H-decorated O vacancy near the interface of amorphous Al2O3 on amorphous SiO2 (1.2 Å into the amorphous Al2O3 from interface 1) was studied in TASK (remark: one site in one model; the same calculation in HSE06 missed its lab check), where its Et − Ev (+1/-1), a-Al2O3 equals 3.71 eV.
an O vacancy near the interface of Al2O3 on cation-terminated In0.5Ga0.5As(001) (4.5 Å into the amorphous Al2O3 from interface 2, the lower cation-terminated (001) face of In0.5Ga0.5As against Al2O3, at a site bonded to 3 Al) was studied in HSE06 (remark: one site in one model; one charge is only metastable; a lower structure may be missing; this method missed its lab check), where its Et − Ev (+2/0), a-Al2O3 equals 4.11 eV and its trap level (+2/0) below EC of a-Al2O3 equals 1.33 eV.
V_O near the a-Al2O3/a-InGa3Zn2O8 interface (5.0 Å into the amorphous InGa3Zn2O8 from interface 2, at a site bonded to 2 Ga + 2 Zn) was studied in HSE06 (remark: one site in one model; one charge is only metastable; the glass itself may hold the carrier; not converged with the cell's size; a lower structure may be missing; this method missed its lab check), where its Et − Ev (+2/0), a-Al2O3 equals 2.51 eV and its trap level (+2/0) below EC of a-Al2O3 equals 2.93 eV.
Within HSE06, near-interfacial H_i defect in an a-ZrO2/a-Al2O3 stack (2.2 Å into the amorphous Al2O3 from interface 1, bonded to 1 O at charge +1, bonded to 1 Al at charge -1) (remark: one site in one model; a metastable level; the H stays a proton, with its electrons on the stack's own atoms; this method missed its lab check) is found to have an Et − Ev (0/-1), a-Al2O3 of 3.33 eV and a trap level (0/-1) below EC of a-Al2O3 of 2.10 eV.